When substitutional mercury on the aluminum site (3-fold site) in Al$_{5}$RhLa in #123 (on 1 of 20 sublattice sites) is calculated with DFT (r2SCAN) (remark: doubtful), the substitution energy is 0.85 eV.